Simulation summary

* tetragonal CsAgBr3 (I4/mmm, tetragonal): r2SCAN meta-GGA calculated bandgap 0.0 eV
* Y2RuCo, (110) surface slab, approximately 7 Å thick: DFT (PBEsol) calculated bandgap 0.0 eV
* Zr3AuC (Cmcm), (110) surface, 9.7 Å film: r2SCAN meta-GGA calculated bandgap 0.0 eV
* rhombohedral SrMg2Ag2Sn2 (10-10) surface (R-3m, rhombohedral), slab thickness = 5.4 Å: HSE06 hybrid DFT calculated bandgap 0.0 eV